First-principles data

## YHfF7 (P21), holes
HSE06 + spin-orbit coupling results
remark: The holes are so heavy that they may hop rather than move in bands, which the calculation assumes
thermopower at 600 K for a doping level of 1e+18 cm⁻³: 801 μV/K
thermopower at 600 K for a doping level of 1e+19 cm⁻³: 602 μV/K
thermopower at 600 K for a doping level of 1e+20 cm⁻³: 404 μV/K
thermopower at 600 K for a doping level of 1e+21 cm⁻³: 204 μV/K